At the PBEsol level, a neutral magnesium vacancy in orthorhombic Mg-Co-Ir compound MgCoIr (Cmcm) shows a change in total cell magnetization due to one vacancy of 0.61 Bohr magnetons. According to r2SCAN, a neutral O vacancy in AgTaO3 (R-3c) has a change in total cell magnetization due to one vacancy of 0.00 Bohr magnetons. According to r2SCAN+rVV10, a neutral tellurium vacancy in trigonal Sr$_{6}$Mg$_{2}$Sb$_{2}$Te$_{5}$ (P$\bar{3}$m1) has a change in total cell magnetization due to one vacancy of 0.00 Bohr magnetons. At the r2SCAN level, a neutral nitrogen vacancy in rhombohedral CaZrN$_{2}$ (calcium zirconium nitride) (R$\bar{3}$m) shows a change in total cell magnetization due to one vacancy of 0.00 Bohr magnetons. According to r2SCAN, a neutral nitrogen vacancy in tetragonal Ti$_{25}$Mo$_{5}$N$_{29}$ (titanium molybdenum nitride) (P4/m) has a change in total cell magnetization due to one vacancy of 1.05 Bohr magnetons. At the r2SCAN+rVV10 level, a neutral oxygen vacancy in rhombohedral LiLa$_{2}$FeO$_{6}$ (lithium lanthanum iron oxide) (R$\bar{3}$) shows a change in total cell magnetization due to one vacancy of 1.52 Bohr magnetons. According to r2SCAN+U, a neutral oxygen vacancy in hexagonal strontium nickelate (SrNiO$_{3}$) (P6$_{3}$cm) has a change in total cell magnetization due to one vacancy of 0.00 Bohr magnetons. At the r2SCAN+U level, a neutral oxygen vacancy in monoclinic BaLaNiPaO$_{6}$ (Pc) shows a change in total cell magnetization due to one vacancy of 0.00 Bohr magnetons.